compound  space group  theory  resistivity times mean free path along worst axis [×10⁻¹⁶ Ω m²]
La₂MgPd₃Si₄  #115  r2SCAN  39.3